Simulation summary

Compound & System & Theory & Remark & Interlayer binding energy (per interface) [meV/Å²] \\
\hline
a 6-layer stack of WSe2 in AbA BcB CaC AbA CaC BcB stacking & sites lettered from the bottom, anions in capitals & DFT-LDA & not checked against measurements; the LDA lacks long-range dispersion & 12.45 \\